Within r2SCAN, CuBS2 [I-42d] (+0.5% uniaxial strain along [110]) is found to have an average Poisson strain of -0.125 %.
tetragonal Ga2AlAsSb2 [I-4m2] (uniaxial strain ∥ [110]: -3%) was studied in PBEsol, where its average Poisson strain equals 0.833 %.
trigonal scandium oxysulfide [P-3m1] (uniaxial strain ∥ [0001]: -4.5%) was studied in r2SCAN, where its average Poisson strain equals 1.365 %.
Within r2SCAN, SrPb3S4 [R-3m] (+0.5% uniaxial strain along [1-100]) is found to have an average Poisson strain of -0.149 %.
Within r2SCAN, trigonal GaAlP2 [P3m1] (uniaxial strain ∥ [11-20]: +1%) is found to have an average Poisson strain of -0.227 %.
Within r2SCAN, rhombohedral TaW2B6 [R-3m] (uniaxial strain ∥ [11-20]: -1%) is found to have an average Poisson strain of 0.281 %.
tetragonal calcium tungsten oxide [I41/a] (uniaxial strain ∥ [001]: -1%) was studied in r2SCAN, where its average Poisson strain equals 0.233 %.
hexagonal CsY2TlSe4 [P-6m2] (uniaxial strain ∥ [0001]: +1%) was studied in r2SCAN, where its average Poisson strain equals -0.242 %.
Within r2SCAN, Mg3ZnO4 [R-3m] (-1.5% uniaxial strain along [0001]) is found to have an average Poisson strain of 0.301 %.
Within r2SCAN, trigonal B4P3Sb [P3m1] (uniaxial strain ∥ [1-100]: +0.5%) is found to have an average Poisson strain of -0.048 %.
Within HSE06, rhombohedral InGa6P5As2 [R3m] (uniaxial strain ∥ [11-20]: -1.5%) is found to have an average Poisson strain of 0.330 %.
trigonal Ga3AlP2As2 [P3m1] (uniaxial strain ∥ [1-100]: +2.4%) was studied in r2SCAN, where its average Poisson strain equals -0.496 %.